DFT results

CsAu₂P (Cmcm)
functional: r2SCAN
calculated band gap: 1.23 eV

CrAs2 (Cmc21), (010) surface, 5.7 Å film
functional: MS-B86bl
calculated band gap: 0.00 eV

CaPdBi, film, in (100) orientation,, thickness t ≈ 11 Å (ordered-cell indices), Zn substitution at the outermost Bi sites
functional: HSE12
calculated band gap: 0.00 eV

ZrNbRuC (P-6m2)
functional: HSE12s
calculated band gap: 0.00 eV

Cs2NaCrF6 (Fm-3m), (110) surface, 12.2 Å film
functional: HSEsol
calculated band gap: 5.03 eV

YAu₄(110) (C2/m), 10.6 Å thick layer
functional: rMS-RPBEl
calculated band gap: 0.00 eV

LaZnPO (P4/nmm), (101) surface, 10.9 Å film
functional: AM05
calculated band gap: 1.08 eV
lab value: bulk LaZnPO (P4/nmm): band gap 1.5 eV (approximate)

Sc6IrSb2 (P-62m)
functional: HSE06
calculated band gap: 0.00 eV